Computed values

Task: estimate the optB88-vdW result for sodium arsenide (Na₃As) [Fm-3m, #225] (-1% uniaxial strain along [110]).
Answer: strain energy per atom 0.202 meV/atom and uniaxial tensile stress (negative in compression) -0.298 GPa

Q: What does PBE give for Ge₂TeSe [R3m, #160] (-3% biaxial strain in the (0001) plane, other dimensions held)?
A: The strain energy per atom is 18.10 meV/atom and the average in-plane normal stress (+ tensile, − compressive) is -3.982 GPa.

Task: estimate the PET-MAD-S 1.6 (machine-learned potential) result for SiSn [Pmma, #51] (-2.4% biaxial strain in the (001) plane, other dimensions held).
Answer: strain energy per atom 13.78 meV/atom and average in-plane normal stress (+ tensile, − compressive) -3.593 GPa

Task: estimate the PET-OMat-S (machine-learned potential) result for iron tantalum oxide (FeTaO₄) [P2₁/c, #14] (-1.2% uniaxial strain along [100]).
Answer: strain energy per atom 0.758 meV/atom and uniaxial tensile stress (negative in compression) -1.938 GPa

Q: What does r²SCAN give for B1 KF (+0.8% biaxial strain in the (001) plane)?
A: The strain energy per atom is 0.269 meV/atom and the average in-plane normal stress (+ tensile, − compressive) is 0.671 GPa.

Q: What does LDA give for SeS₂ [C2, #5] (-1% biaxial strain in the (010) plane)?
A: The strain energy per atom is 1.258 meV/atom and the average in-plane normal stress (+ tensile, − compressive) is -0.835 GPa.

Task: estimate the Stillinger-Weber (force field) result for a sheet of WMoS4 (-1% biaxial strain in its plane).
Answer: strain energy per atom 2.605 meV/atom and mean in-plane 2D stress (positive = tensile) -1.524 N/m

Task: estimate the MACE-MPA-0+D3(BJ) (machine-learned potential) result for magnesium zinc oxide (MgZn₅O₆) [P3m1, #156] (-0.8% biaxial strain in the (10-10) plane).
Answer: strain energy per atom 0.853 meV/atom and average in-plane normal stress (+ tensile, − compressive) -1.407 GPa

Task: estimate the PBEsol result for indium gallium aluminum oxide (In₂GaAlO₆) [Cm, #8] (+4.5% biaxial strain in the (001) plane).
Answer: strain energy per atom 28.32 meV/atom and average in-plane normal stress (+ tensile, − compressive) 8.194 GPa

Task: estimate the GFN1-xTB (tight binding) result for wurtzite InN [P63mc] (+3% biaxial strain in the (10-10) plane, other dimensions held).
Answer: strain energy per atom 16.15 meV/atom and average in-plane normal stress (+ tensile, − compressive) 4.632 GPa

Task: estimate the PET-OMat-S (machine-learned potential) result for SnSiC2 [P-4m2] (-1% biaxial strain in the (100) plane).
Answer: strain energy per atom 3.177 meV/atom and average in-plane normal stress (+ tensile, − compressive) -3.894 GPa

Q: What does MACE-MPA-0 (machine-learned potential) give for CoNiCuAl₃ intermetallic [Pm, #6] (-1.5% biaxial strain in the (010) plane)?
A: The strain energy per atom is 3.006 meV/atom and the average in-plane normal stress (+ tensile, − compressive) is -2.568 GPa.